r2SCAN molecular dynamics run on aminated monoclinic HfO2(001), with 3.8 bridging NH2 and 3.8 bridging OH per nm², then modified (added HF: 0.9 per nm²), recoil ejection of Hf(NH3) from the surface, kick along the outward normal to the group Hf(NH3) as a whole, which has 5 Hf-O and 1 Hf-F bonds to the surface and whose Hf lies 2.72 Å below the highest atom, 1.06 nm² cell at 0 K, one trajectory after a recoil of 19.27 eV, the departing fragment being the kicked atoms with any ligands that hung on them, less any that have broken away (remark: may be off, as the trajectory didn't conserve energy well) finished: μ of the departing fragment within its integration spheres at 130.3 fs = 0.00 μ_B, μ of the departing fragment within its integration spheres at 161.8 fs = 0.00 μ_B, μ of the departing fragment within its integration spheres at 196.3 fs = 0.00 μ_B, μ of the departing fragment within its integration spheres at 241.3 fs = 0.00 μ_B, μ of the departing fragment within its integration spheres at 292.3 fs = 0.00 μ_B, μ of the departing fragment within its integration spheres at 347.8 fs = 0.00 μ_B